Calculated properties

We ran DFT (HSE06) on titanium(III) oxide in Immm, orthorhombic (start: HSE06) and found that its bandgap of the HSE06 calculation used as input to G0W0 is 1.58 eV. When jacobsite (manganese ferrite) (start: HSE06) is calculated with DFT (HSE06), the bandgap of the HSE06 calculation used as input to G0W0 is 1.62 eV.